Computed values

MACE-MPA-0 (machine-learned potential) predicts that rhombohedral LuOH [R-3m, No. 166] has a c44 of 70.64 GPa, an isotropic Poisson ratio (VRH) of 0.258, a longitudinal acoustic velocity (polycrystalline average) of 4.645 km s⁻¹, a transverse wave speed c_T in a polycrystalline solid of 2.652 km s⁻¹ and a Debye temperature derived from elastic moduli of 389.4 K.
DFT-PBEsol predicts that rhombohedral InAl3BAs5 [R3m, No. 160] has a c44 of 33.06 GPa, an isotropic Poisson ratio (VRH) of 0.287, a Vickers hardness predicted by an empirical model of 5.475 GPa, a longitudinal acoustic velocity (polycrystalline average) of 5.271 km s⁻¹, a transverse wave speed c_T in a polycrystalline solid of 2.881 km s⁻¹ and a Debye temperature derived from elastic moduli of 340.9 K.
PET-OMat-S (machine-learned potential) gives TaWAl10 [P312] a c44 of 104.2 GPa, an isotropic Poisson ratio (VRH) of 0.183, a longitudinal acoustic velocity (polycrystalline average) of 6.467 km s⁻¹, a transverse wave speed c_T in a polycrystalline solid of 4.027 km s⁻¹ and a Debye temperature derived from elastic moduli of 526.1 K.
PET-OMat-S (machine-learned potential) predicts that rhombohedral Sc4RhCu2Al [R-3m, No. 166] has a c44 of 37.57 GPa, an isotropic Poisson ratio (VRH) of 0.319, a longitudinal acoustic velocity (polycrystalline average) of 5.354 km s⁻¹, a transverse wave speed c_T in a polycrystalline solid of 2.763 km s⁻¹ and a Debye temperature derived from elastic moduli of 352.7 K.
PET-OMat-S (machine-learned potential) predicts that rhombohedral Pb2SiGe2 [R3m, No. 160] has a c44 of 1.38 GPa and an isotropic Poisson ratio (VRH) of 0.431.
MACE-MPA-0 (machine-learned potential) gives Ni2Co4Pd [R3m] a c44 of 86.47 GPa, an isotropic Poisson ratio (VRH) of 0.289, a longitudinal acoustic velocity (polycrystalline average) of 5.906 km s⁻¹, a transverse wave speed c_T in a polycrystalline solid of 3.219 km s⁻¹ and a Debye temperature derived from elastic moduli of 470.9 K.
PET-OMat-S (machine-learned potential) gives tetragonal La2Zn5Al3 [P-4m2, No. 115] a c44 of 44.31 GPa, an isotropic Poisson ratio (VRH) of 0.279, a longitudinal acoustic velocity (polycrystalline average) of 4.552 km s⁻¹, a transverse wave speed c_T in a polycrystalline solid of 2.522 km s⁻¹ and a Debye temperature derived from elastic moduli of 306.8 K.
PET-OMat-S (machine-learned potential) gives hexagonal Sc3InN2 [P6_3/mmc, No. 194] a c44 of 60.87 GPa, an isotropic Poisson ratio (VRH) of 0.212, a longitudinal acoustic velocity (polycrystalline average) of 6.490 km s⁻¹, a transverse wave speed c_T in a polycrystalline solid of 3.923 km s⁻¹ and a Debye temperature derived from elastic moduli of 519.2 K.
PET-OMAD-S (machine-learned potential) gives tetragonal MgLi2SnS4 [I-42m, No. 121] a c44 of 20.47 GPa, an isotropic Poisson ratio (VRH) of 0.319, a longitudinal acoustic velocity (polycrystalline average) of 4.750 km s⁻¹, a transverse wave speed c_T in a polycrystalline solid of 2.450 km s⁻¹ and a Debye temperature derived from elastic moduli of 292.7 K.
MACE-MPA-0 (machine-learned potential) predicts that tetragonal MnAgGa2 [P4/mmm, No. 123] has a c44 of 7.64 GPa and an isotropic Poisson ratio (VRH) of 0.393.
MACE-MPA-0+D3(BJ) (machine-learned potential) predicts that TeBiCl [P3m1] has a c44 of 10.03 GPa and an isotropic Poisson ratio (VRH) of 0.288.
MACE-MPA-0+D3(BJ) (machine-learned potential) predicts that rhombohedral Ir4Sb4TeS3 [R3, No. 146] has a c44 of 90.07 GPa, an isotropic Poisson ratio (VRH) of 0.284, a longitudinal acoustic velocity (polycrystalline average) of 5.039 km s⁻¹, a transverse wave speed c_T in a polycrystalline solid of 2.766 km s⁻¹ and a Debye temperature derived from elastic moduli of 341.9 K.
DFT-PBEsol predicts that cubic ScIr2Cd [Fm-3m, No. 225] has a c44 of 109.9 GPa, an isotropic Poisson ratio (VRH) of 0.346, a longitudinal acoustic velocity (polycrystalline average) of 4.441 km s⁻¹, a transverse wave speed c_T in a polycrystalline solid of 2.154 km s⁻¹ and a Debye temperature derived from elastic moduli of 285.2 K.
MACE-MPA-0 (machine-learned potential) gives hexagonal V4C2GaSn [P-6m2, No. 187] a c44 of 85.88 GPa, an isotropic Poisson ratio (VRH) of 0.272, a longitudinal acoustic velocity (polycrystalline average) of 6.444 km s⁻¹, a transverse wave speed c_T in a polycrystalline solid of 3.605 km s⁻¹ and a Debye temperature derived from elastic moduli of 510.9 K.
SevenNet-l3i5 (machine-learned potential) gives rhombohedral Sr2AsBr [R-3m, No. 166] a c44 of 15.93 GPa, an isotropic Poisson ratio (VRH) of 0.288, a longitudinal acoustic velocity (polycrystalline average) of 3.506 km s⁻¹, a transverse wave speed c_T in a polycrystalline solid of 1.913 km s⁻¹ and a Debye temperature derived from elastic moduli of 196.7 K.
DFT-PBEsol predicts that tetragonal V5MnNi4 [P4/mmm, No. 123] has a c44 of 98.88 GPa and a largest local magnetic moment (spin contribution) of 1.392 Bohr magnetons.
PET-OMAD-S (machine-learned potential) gives tetragonal Zr2RuPt3Si4 [P-4m2, No. 115] a c44 of 62.69 GPa, an isotropic Poisson ratio (VRH) of 0.360, a longitudinal acoustic velocity (polycrystalline average) of 5.029 km s⁻¹, a transverse wave speed c_T in a polycrystalline solid of 2.354 km s⁻¹ and a Debye temperature derived from elastic moduli of 314.8 K.
MACE-MPA-0 (machine-learned potential) predicts that Co3Ge2Se2 [R-3m] has a c44 of 67.51 GPa, an isotropic Poisson ratio (VRH) of 0.294, a longitudinal acoustic velocity (polycrystalline average) of 4.757 km s⁻¹, a transverse wave speed c_T in a polycrystalline solid of 2.571 km s⁻¹ and a Debye temperature derived from elastic moduli of 346.0 K.
PET-OMat-S (machine-learned potential) gives tetragonal YPt2Ge2 [P4/nmm, No. 129] (remark: doubtful: it relaxed to a cell whose proportions differ from the given one's by over 8%) a c44 of 42.41 GPa, an isotropic Poisson ratio (VRH) of 0.421, a longitudinal acoustic velocity (polycrystalline average) of 3.730 km s⁻¹, a transverse wave speed c_T in a polycrystalline solid of 1.378 km s⁻¹ and a Debye temperature derived from elastic moduli of 175.3 K.
DFT (r2SCAN) gives hexagonal NaPuCO5 [P6_3/mmc, No. 194] a c44 of 12.05 GPa, a largest local magnetic moment (spin contribution) of 2.415 Bohr magnetons, an isotropic Poisson ratio (VRH) of 0.275, a longitudinal acoustic velocity (polycrystalline average) of 3.778 km s⁻¹, a transverse wave speed c_T in a polycrystalline solid of 2.106 km s⁻¹ and a Debye temperature derived from elastic moduli of 298.9 K.
DFT-PBEsol predicts that HfZrPtCo [F-43m] has a c44 of 42.24 GPa, a largest local magnetic moment (spin contribution) of 0.139 Bohr magnetons, an isotropic Poisson ratio (VRH) of 0.424, a longitudinal acoustic velocity (polycrystalline average) of 4.002 km s⁻¹, a transverse wave speed c_T in a polycrystalline solid of 1.456 km s⁻¹ and a Debye temperature derived from elastic moduli of 192.2 K.
SevenNet-0 (machine-learned potential) gives Li3MgCr2Pd18 [I4mm] (remark: not the ground state) a c44 of 55.15 GPa, an isotropic Poisson ratio (VRH) of 0.370, a longitudinal acoustic velocity (polycrystalline average) of 4.391 km s⁻¹, a transverse wave speed c_T in a polycrystalline solid of 1.993 km s⁻¹ and a Debye temperature derived from elastic moduli of 271.6 K.
SevenNet-l3i5 (machine-learned potential) predicts that trigonal LuZrSbO6 [P312, No. 149] has a c44 of 77.56 GPa, an isotropic Poisson ratio (VRH) of 0.294, a longitudinal acoustic velocity (polycrystalline average) of 5.957 km s⁻¹, a transverse wave speed c_T in a polycrystalline solid of 3.215 km s⁻¹ and a Debye temperature derived from elastic moduli of 451.9 K.
PET-OMat-S (machine-learned potential) gives tetragonal Sc4ZrHg [P4/mmm, No. 123] a c44 of 43.29 GPa, an isotropic Poisson ratio (VRH) of 0.317, a longitudinal acoustic velocity (polycrystalline average) of 4.186 km s⁻¹, a transverse wave speed c_T in a polycrystalline solid of 2.166 km s⁻¹ and a Debye temperature derived from elastic moduli of 252.2 K.